[r2SCAN] O atom in an interstitial site of the asymmetric 64° (8 -9 1 12)/(3 2 -5 -18) GB in hcp Ru, rank 99 among 159 sites, lowest MLIP energy first, solute density 0.8 nm⁻² (remark: not checked against measurements): segregation energy, E_seg = E(segregated) − E(most stable site in bulk Ru) = -0.70 eV